Calculated properties

α-cristobalite SiO2(101) with 4.9 Q3 silanols (single Si-OH) per nm², reaction O-Fe(acac)2* + H2O → O-Fe(OH)(acac)* + Hacac (co-reactant's ligand exchange; following O-H* + Fe(acac)3 → O-Fe(acac)2* + Hacac; the grafted Fe is bonded to one O of the surface), 1.63 nm² simulation cell by r²SCAN+rVV10 → zero-point correction to the activation barrier (from the adsorbed state) -0.15 eV, zero-point correction to the transition-state energy (relative to the separated reactants) -0.02 eV, zero-point correction to the adsorption energy before reaction 0.13 eV, zero-point correction to the reaction energy (from the separated reactants to the separated products) 0.09 eV
Ge(111) with a monolayer of H (one on each outermost Ge atom), etch step (*Ge)GeCl3 → *GeCl + GeCl2(g) (GeCl2 leaving), lateral cell size: 1.25 nm² by r²SCAN+rVV10 → zero-point correction to the activation barrier -0.03 eV, zero-point correction to the reaction energy (to the separated products) -0.04 eV